First-principles data

At the r2SCAN level, the (11-20) surface of MgCd3Te4 (space group R3m) (9.2 Å film) (remark: doubtful: it includes the strain energy of another functional's geometry) shows an E<sub>surf</sub> of 0.29 J/m^2. According to PBEsol, a Mg dopant on a Mn site in L21 Ni<sub>2</sub>MnSn (12.5% Mg-doped) has a unit-cell parameter a of 5.978 angstrom, an average bond length at the dopant site (8 nearest neighbors) of 2.638 angstrom and a change in average atomic volume of 0.799 %. According to PBE+D3, a Ge dopant on an Al site (site 1 of 2) in Li<sub>9</sub>Al<sub>4</sub> (space group #2) (on 1 of 8 sublattice sites) (remark: doubtful: it includes the strain energy of another functional's geometry) has a ΔE<sub>sub</sub> of -0.66 eV. According to LDA, PtAu (space group #123) has a volume of 15.7 Å3/atom.